Calculated properties

Within GGA-PBEsol, the band of the antisymmetric C-H stretch of CH3 bonded to Si (4 modes per cell) at the reacting site after the step O-H* + SiMe3(NC4H8) → O-SiMe2(NC4H8)* + CH4 on SiO2(101) (α-cristobalite, 4.9 single silanols/nm²) (simulation cell of 1.6 nm²) (remark: such values missed their lab check in r2SCAN+rVV10; the product may have lower forms) is found to have a harmonic wavenumber (intensity-weighted mean) of 3039 cm-1.